ordered Mg$_{0.2}$Zn$_{0.8}$O (space group R3m, No. 160), N-for-O substitution (site 4 of 5), dopant: N, 6.67% / DFT (LDA) (remark: doubtful: the moment doesn't fit the electron count, so bands are partly filled on this k-mesh) / net μ$_{spin}$ per cell: 0.741 μ_B / maximum spin magnetic moment on a single atom: 0.318 μ_B
As1 Bi1 S3(010) surface (space group Pnma, No. 62), 3.8-Å-thick slab / DFT-PBEsol / theoretical bandgap: 2.08 eV